Calculated properties

At the HISS+SOC level, Ta3Ru4Cu in Pmmm (+3% uniaxial strain along [001]) shows a calculated electronic band gap of 0.00 eV.